Simulation summary

Crystal & Space group & System & Theory & Remark & Result \\
\hline
Al3 Sb3 Ti10 & #189 & - & HSE06 & - & near-Fermi-level density of states (DOS, window half-width ≈ 0.4 eV) 0.488 states/eV per atom \\
Al1 C2 Hf4 Te1 & #187 & neutral Hf antisite on the Al site (HfAl), periodic cell with 32 atoms & r2SCAN & - & near-Fermi-level density of states (DOS, window half-width ≈ 0.4 eV) 0.370 states/eV per atom \\
BaAu4In6 & P-6m2 & neutral H interstitial, 33-atom cell & r2SCAN & - & near-Fermi-level density of states (DOS, window half-width ≈ 0.4 eV) 0.341 states/eV per atom \\
Au1 In2 Pd8 & #71 & - & r2SCAN+SOC & - & near-Fermi-level density of states (DOS, window half-width ≈ 0.4 eV) 0.553 states/eV per atom \\
CaCo4In6 & I-42m & - & r2SCAN & - & near-Fermi-level density of states (DOS, window half-width ≈ 0.4 eV) 0.521 states/eV per atom; spin polarization P close to the Fermi level -37.40 %; largest local magnetic moment (spin contribution) 1.612 μB \\
B1 Ga1 P1 Sb1 & #8 & Se on the P site (SeP) (next to 1 B), substitution level 1/6 & EV93 & - & near-Fermi-level density of states (DOS, window half-width ≈ 0.4 eV) 0.176 states/eV per atom \\
Mo1 Pt2 Si3 & #26 & Ir on the Pt site (IrPt) (10-fold site), substitution level 1/8 & r2SCAN+SOC & - & near-Fermi-level density of states (DOS, window half-width ≈ 0.4 eV) 0.186 states/eV per atom \\
NiTe & R3m & S substituting for Te, 1 in 15 & HSE06 & - & near-Fermi-level density of states (DOS, window half-width ≈ 0.4 eV) 0.350 states/eV per atom \\
η-Ti$_{4}$Cu$_{2}$O & - & Mn on the Ti site (MnTi) (16-fold site), substitution level 1/16 & r2SCAN & - & near-Fermi-level density of states (DOS, window half-width ≈ 0.4 eV) 0.632 states/eV per atom; spin polarization P close to the Fermi level -16.65 %; total magnetic moment per cell 10.49 μB; largest local magnetic moment (spin contribution) 3.901 μB \\
Al3 Mn1 Sc3 Si2 & #157 & Ge on the Si site (GeSi), substitution level 1/6 & PBEsol & not the ground state & near-Fermi-level density of states (DOS, window half-width ≈ 0.4 eV) 0.528 states/eV per atom; spin polarization P close to the Fermi level -45.83 %; total magnetic moment per cell 4.001 μB; largest local magnetic moment (spin contribution) 1.606 μB \\
Ta3 W5 & #229 & - & HISS & - & near-Fermi-level density of states (DOS, window half-width ≈ 0.4 eV) 0.484 states/eV per atom \\
Ag2 Co1 Sc6 & #38 & neutral Ag vacancy (VAg), periodic cell with 27 atoms & TASK & - & near-Fermi-level density of states (DOS, window half-width ≈ 0.4 eV) 1.174 states/eV per atom \\
L12 VIr$_{3}$ & - & Pt on the vanadium site ($\mathrm{Pt_{V}}$), substitution level 1/8 & HISS & - & near-Fermi-level density of states (DOS, window half-width ≈ 0.4 eV) 0.383 states/eV per atom \\
TaNb2MoGe8 & Pm & neutral Ge vacancy (site 8 of 8), 24-atom cell & SG4 & - & near-Fermi-level density of states (DOS, window half-width ≈ 0.4 eV) 0.546 states/eV per atom \\
C2 U1 W1 & #62 & Re on the W site (ReW), Re doping level: 25% & optB88-vdW & - & near-Fermi-level density of states (DOS, window half-width ≈ 0.4 eV) 1.089 states/eV per atom \\
Bi1 O3 V1 & #62 & - & PBEsol & - & near-Fermi-level density of states (DOS, window half-width ≈ 0.4 eV) 0.486 states/eV per atom; spin polarization P close to the Fermi level 96.24 %; largest local magnetic moment (spin contribution) 1.559 μB \\